Simulation summary

Task: estimate the HSE06 ΔSCF result for a Si atom (bonded to 1 H at 1.45 Å and 3 O at 1.63 to 1.64 Å; bonded to the added H; 0.2 Å into the amorphous SiO2 from the interface) at interstitial H (charge -1; 0.4 Å into the amorphous SiO2 from the interface) in a stack of amorphous HfO2 on amorphous SiO2 (remark: atoms' shifts narrowly missed their lab check; one small model of the interface; includes a wider rearrangement of the stack; the frozen core made Si's shifts 12% too large in test molecules).
Answer: Si 2p binding energy shift relative to the average inside the defect-free amorphous SiO2 -1.18 eV